Computed values

Crystal & Space group & Case & Method & Remark & Result \\
\hline
ZrTi2V2N5 & I4/mmm, #139 & (110) slab, slab thickness = 8.5 Å & SG4 & - & computed bandgap 0.00 eV \\
In3GaSb4 & Fmm2, #42 & - & r2SCAN & - & a-axis length 9.126 angstrom; cell length b 9.132 angstrom; lattice constant c 12.87 angstrom; crystal density 5.580 g cm⁻³; nearest-neighbor distance averaged over all atoms 2.734 angstrom; average distance between Ga and its 4 nearest neighbours 2.674 angstrom \\
Ag2TlAsS4 & I222, #23 & (010) slab, slab thickness = 10.2 Å & HSE06 & - & ionization potential 5.95 eV \\
Ca5Mg4Y & P4/mmm, #123 & (101) slab, slab thickness = 3.8 Å & HSE12s & - & electron work function 3.05 eV \\
MgAu8Al2 & P-1, #2 & neutral Al vacancy defect (VAl), periodic cell with 33 atoms & HSE12s & - & DOS within ~0.4 eV of EF 0.236 states/eV per atom \\
AgMnSe2 & P-3m1, #164 & (10-10) slab, slab thickness = 9.8 Å & optB88-vdW & - & net spin moment 1.00 μB/atom \\
InGa3Te3S & P3m1 & neutral Ga vacancy (site 2 of 3), 32-atom cell & rVV10 & - & mean radial shift ⟨Δr⟩ of the defect's first neighbours (negative if inward) -0.524 angstrom; largest displacement magnitude among host-lattice atoms 1.242 angstrom \\
SrAuZn3 & I4mm & - & PBEsol & - & DOS within ~0.4 eV of EF 0.486 states/eV per atom \\
Ca4Zn3In & I4/mmm & neutral Zn vacancy (site 2 of 2), 32-atom cell & LDA & - & DOS within ~0.4 eV of EF 0.687 states/eV per atom \\
Y4IrAg3 & P4/mmm, #123 & (110) slab, slab thickness = 4.9 Å & r2SCAN & - & nearest-neighbor distance averaged over all atoms 2.845 angstrom; film thickness measured between the outermost atomic centers 2.644 angstrom; shortest interatomic distance d_min 2.733 angstrom \\
NiAu2Zn2 & - & (001) film, about 11 Å thick (on the ordered crystal's own axes) & MS-B86bl & - & DOS within ~0.2 eV of EF 0.456 states/eV per atom \\
Ir4Sb3AsS4 & R3, #146 & - & PET-OMat-S (machine-learned potential) & - & V/N 18.4 Å3/atom \\
ScRuIn & P-62m, #189 & - & r2SCAN & - & formation energy -0.41 eV atom⁻¹ \\
Sr2GeO4 & P2_1/c, #14 & Bi substitutional on Sr (BiSr) (8-fold site), on 1 of 8 sublattice sites & PBEsol & - & substitution energy 6.02 eV \\
Na2LaSbTe2S2 & P2/m, #10 & - & PBEsol & doubtful: the cell and its end members may not have kept one structure & enthalpy of mixing ΔH_mix from the P2/m end members Na2LaSbTe4 and Na2LaSbS4 22.84 meV/atom \\
ScTiNi2 & P4/mmm & (110) surface, 6.4 Å film & HSE06 & - & computed bandgap 0.00 eV \\